Simulation summary

According to GGA-PBEsol, Pt$_3$Al in Pm-3m (+3% uniaxial strain along [110], other dimensions held) has a mean distance to the nearest neighbour of 2.736 Å, a shortest distance from Al to its first shell of neighbours of 2.736 Å and a longest distance from Al to its first shell of neighbours of 2.818 Å. At the GGA-PBE level, indium(II) telluride in Fm-3m (-3% uniaxial strain along [001], other dimensions held) shows a mean distance to the nearest neighbour of 3.049 Å, a shortest distance from In to its first shell of neighbours of 3.049 Å and a longest distance from In to its first shell of neighbours of 3.143 Å. At the GGA-PBE level, SrCaHfAlO$_6$ in F-43m (-4.5% biaxial strain in the (001) plane, other dimensions held) shows a mean distance to the nearest neighbour of 2.008 Å, a shortest distance from O to its first shell of neighbours of 1.791 Å and a longest distance from O to its first shell of neighbours of 2.047 Å. At the GGA-PBE level, Mg$_5$ZnO$_6$ in C2/m (-3% biaxial strain in the (001) plane, other dimensions held) shows a mean distance to the nearest neighbour of 2.065 Å, a shortest distance from Mg to its first shell of neighbours of 2.059 Å and a longest distance from Mg to its first shell of neighbours of 2.099 Å. At the rev-vdW-DF2 level, WMnP$_2$Br$_2$ in P-6m2 (on the lattice of WMoP2Br2) shows a mean distance to the nearest neighbour of 2.523 Å and a mean distance from the Mn site to its 6 nearest neighbours of 2.582 Å. According to GGA-PBE, LiAg$_2$ in P-62m (-3.6% uniaxial strain along [1-100], other dimensions held) has a mean distance to the nearest neighbour of 2.670 Å, a shortest distance from Ag to its first shell of neighbours of 2.627 Å and a longest distance from Ag to its first shell of neighbours of 2.959 Å. According to GGA-PBE, a sheet of GeBiInTe4 (-0.5% biaxial strain in its plane) has a mean distance to the nearest neighbour of 2.990 Å, a height between the outermost atoms of 10.80 Å, a shortest distance from Ge to its first shell of neighbours of 3.004 Å and a longest distance from Ge to its first shell of neighbours of 3.005 Å. According to r²SCAN, HfRhGe in P-62m (+2% uniaxial strain along [0001], other dimensions held) has a mean distance to the nearest neighbour of 2.616 Å, a shortest distance from Hf to its first shell of neighbours of 2.793 Å and a longest distance from Hf to its first shell of neighbours of 3.384 Å. According to r²SCAN, BaPbHf2O6 in P4/mmm (+5.4% shear strain between [100] and [001]) has a mean distance to the nearest neighbour of 2.222 Å, a shortest distance from O to its first shell of neighbours of 2.051 Å and a longest distance from O to its first shell of neighbours of 2.091 Å. At the r²SCAN level, MgLaInO4 in I4mm (on the lattice of MgLaYO4) shows a mean distance to the nearest neighbour of 2.018 Å and a mean distance from the In site to its 9 nearest neighbours of 2.555 Å. According to r²SCAN, Ca$_3$GeO in Pm-3m (on the lattice of Ca3PbO) has a mean distance to the nearest neighbour of 2.624 Å and a mean distance from the Ge site to its 12 nearest neighbours of 3.427 Å. At the r2SCAN+D3(BJ) level, Mo$_3$VS$_8$ in Imm2 (+1.5% shear strain between [100] and [001]) shows a mean distance to the nearest neighbour of 2.371 Å, a shortest distance from V to its first shell of neighbours of 2.332 Å and a longest distance from V to its first shell of neighbours of 2.359 Å. At the GGA-PBE level, MgCdZnO$_3$ in P3m1 (+1.5% uniaxial strain along [1-100], other dimensions held) shows a mean distance to the nearest neighbour of 2.197 Å, a shortest distance from Mg to its first shell of neighbours of 2.156 Å and a longest distance from Mg to its first shell of neighbours of 2.184 Å. At the GGA-PBEsol level, carborundum in Pmm2 (+4.5% biaxial strain in the (100) plane, other dimensions held) shows a mean distance to the nearest neighbour of 1.824 Å, a shortest distance from Si to its first shell of neighbours of 1.845 Å and a longest distance from Si to its first shell of neighbours of 2.611 Å. According to LDA, beta-TaNO in P21/c (+1.5% uniaxial strain along [100], other dimensions held) has a mean distance to the nearest neighbour of 2.022 Å, a shortest distance from O to its first shell of neighbours of 2.008 Å and a longest distance from O to its first shell of neighbours of 2.140 Å. According to PBE+D3(BJ), CdSnPSb in R3m (on the lattice of PbSnPSb) has a mean distance to the nearest neighbour of 2.591 Å and a mean distance from the Cd site to its 3 nearest neighbours of 2.491 Å.